First-principles data

According to r2SCAN+rVV10, the (110) face of Ba2BiFeO6 [Fm-3m] (5.8 Å thick) (remark: not the ground state; doubtful: it includes the strain energy of another functional's geometry) has an E_surf of 0.83 J/m^2. At the LDA level, the (11-20) surface of KLiS [P63/mmc] (10.4 Å film) (remark: doubtful: it includes the strain energy of another functional's geometry) shows an E_surf of 0.59 J/m^2. At the HSE06 level, the (010) face of RbSb [P21/c] (17.9 Å thick) (remark: doubtful: it includes the strain energy of another functional's geometry) shows an E_surf of 0.36 J/m^2. According to MACE-MPA-0 (machine-learned potential), the (10-10) face of Ga3Ge2Mg3Pt [P-62m] (5.8 Å thick) has an E_surf of 0.70 J/m^2. At the N12-SX level, the (010) face of AgInTe2 [Pna21] (13.6 Å thick) (remark: doubtful: it includes the strain energy of another functional's geometry) shows an E_surf of 0.20 J/m^2. According to PBEsol, the (001) face of GaNb [I41/amd] (14.8 Å thick) has an E_surf of 2.43 J/m^2. According to rev-vdW-DF2, the (110) face of GePb4Te5 [I4] (14.2 Å thick) (remark: doubtful: it includes the strain energy of another functional's geometry) has an E_surf of 0.39 J/m^2. According to PET-OMat-S (machine-learned potential), the (001) face of α-Rb2Te [Pnma] (10.9 Å thick) has an E_surf of 0.17 J/m^2. At the HSE06 level, the (010) surface of Au3Ge2 [P-1] (5.3 Å film) (remark: doubtful: it includes the strain energy of another functional's geometry) shows an E_surf of 0.47 J/m^2. At the PET-OMat-S (machine-learned potential) level, the (11-20) face of BaCaGe2Ni4 [P-6m2] (4.1 Å thick) shows an E_surf of 1.01 J/m^2. According to PBEsol+D3(BJ), the (11-20) face of CaF6GaLi [P312] (10.2 Å thick) (remark: doubtful: it includes the strain energy of another functional's geometry) has an E_surf of 0.90 J/m^2. According to SevenNet-0+D3(BJ) (machine-learned potential), the (11-20) face of AgF2H [R-3m] (7.4 Å thick) has an E_surf of 0.29 J/m^2.